Calculated properties

Rb2CdO2 (Ibam); DFT-r2SCAN; average high-frequency dielectric constant 3.401; polarization-averaged long-wavelength refractive index 1.844
tetragonal intermetallic ScZn2Al (#123); DFT-PBEsol (remark: without LO-TO splitting); highest-frequency Γ mode without LO–TO splitting 322 cm^-1
cubic intermetallic Mo6PtRh (#200); PET-OMAD-S (machine-learned potential); mean atomic volume 15.1 Å^3/atom
Rb2LiIrI6 (P-3m1); PET-OMAD-S (machine-learned potential); C44 6.20 GPa; maximum zone-centre vibrational frequency of the computational cell 233.4 cm^-1; Poisson's ratio from the Hill-averaged bulk and shear moduli 0.192
cubic intermetallic ZrNiCu4 (#216), at the lattice parameters of ZrAuCu4; r2SCAN-L; density of electronic states g(E) within roughly 0.2 eV on either side of the Fermi level 0.462 states/eV per atom
CrAuSe4 (P2/m); mBEEF; net spin moment 0.00 μB/atom
tetragonal InCu2PSe4 (#121); r2SCANh; calculated direct band gap 0.877 eV
trigonal indium aluminum nitride In2AlN3 (#164); r2SCAN-L; mean atomic volume 11.2 Å^3/atom
RhAl (Cmme); BEEF-vdW; mean atomic volume 14.2 Å^3/atom
Sc3BrCl2I6 (Cm); DFT (LDA) (remark: doubtful); harmonic average of the effective mass of holes over crystal directions 1.756 m_0
rhombohedral scandium gold sulfide ScAuS2 (#160); r2SCANh; calculated band gap 1.50 eV
KYRuH6 (F-43m); RPA@r2SCAN; E_form -0.41 eV atom⁻¹